cubic manganese disilicide (Fm3̄m)
functional: PBEsol+DMFT
calculated band-gap energy: 0.00 eV

tetragonal Cs₂RbNbOF₅ (I4mm), biaxially strained by +1% in the (100) plane
functional: PBEsol
calculated band-gap energy: 0.00 eV

RuNi3Si2 (P-6m2)
functional: TM
calculated band-gap energy: 0.00 eV

triclinic C₂₂H₁₈O₂ (P1̄), at 2 GPa
functional: r²SCAN+D3(BJ)
calculated band-gap energy: 2.20 eV

Nb5Ge3 (I4/mcm), at 10 GPa
functional: HSE06
calculated band-gap energy: 0.00 eV
measured: Nb5Ge3 (I4/mcm) at ambient pressure: band gap = 0 eV (a metal, no gap)

orthorhombic In₂GaAlSb₄ (Amm2)
functional: PBEsol
calculated band-gap energy: 0.00 eV

triclinic Cd₂Mn₂SSe₃ (P1), +2.4% uniaxial deformation along [001]
functional: HSE06
calculated band-gap energy: 2.30 eV

CaAuSb (P63mc), +2.4% biaxial strain in the (10-10) plane, other dimensions held
functional: HSE06
calculated band-gap energy: 0.00 eV